BaNiGe (No. 62)
functional: GAM
density of states N(E) averaged over approximately EF ± 0.4 eV: 0.685 states/eV per atom

Zr₃Co₄Ge₄ (No. 71)
functional: DFT (r2SCAN)
density of states N(E) averaged over approximately EF ± 0.4 eV: 0.679 states/eV per atom

Li₂CaLa₃Co₃Cu₃ (No. 5)
functional: DFT (PBEsol)
density of states N(E) averaged over approximately EF ± 0.4 eV: 0.637 states/eV per atom
highest Γ-point phonon frequency of the simulation cell: 327.9 1/cm

Mg6La4AgAu (Fmm2)
functional: hybrid DFT (HSE06)
density of states N(E) averaged over approximately EF ± 0.4 eV: 0.694 states/eV per atom

Sr₂LaAl₉ (No. 166)
functional: DFT (LDA)
density of states N(E) averaged over approximately EF ± 0.4 eV: 0.464 states/eV per atom

CoCu₅ (No. 12)
functional: PBEsol+SOC
density of states N(E) averaged over approximately EF ± 0.4 eV: 0.765 states/eV per atom
maximum site-projected spin moment: 1.402 μ_B
maximum absolute local orbital moment: 0.124 μ_B

In₃AsS₂ (No. 12)
functional: DFT (LDA)
density of states N(E) averaged over approximately EF ± 0.4 eV: 0.268 states/eV per atom

Ta5V3W2Ru2 (I4mm)
functional: DFT (PBEsol)
density of states N(E) averaged over approximately EF ± 0.4 eV: 0.662 states/eV per atom
VRH shear modulus G: 95.68 GPa
Hill-averaged Young's modulus: 254.1 GPa
highest Γ-point phonon frequency of the simulation cell: 282.3 1/cm
formation energy referenced to the P4/mmm phases of Ta₄WRu and V₄WRu: 44.31 meV atom⁻¹
polycrystalline Poisson's ratio ν (Hill average): 0.328

Nb₆CN₅ (No. 187)
functional: DFT (r2SCAN)
density of states N(E) averaged over approximately EF ± 0.4 eV: 0.279 states/eV per atom

FeIr₃ (No. 166)
functional: DFT (PBEsol)
density of states N(E) averaged over approximately EF ± 0.4 eV: 1.230 states/eV per atom
near-EF spin polarization: 4.72 %
maximum site-projected spin moment: 0.853 μ_B

Pd₃PtSi₈ (No. 221)
functional: hybrid DFT (HSE06)
density of states N(E) averaged over approximately EF ± 0.4 eV: 0.246 states/eV per atom

Zr₂Pt₂Se₇Te (No. 156), uniaxial strain ∥ [11̄00]: +1%
functional: rVV10
density of states N(E) averaged over approximately EF ± 0.4 eV: 0.306 states/eV per atom
E(ε) − E(0): 0.750 meV atom⁻¹
tension-positive uniaxial stress: 0.968 GPa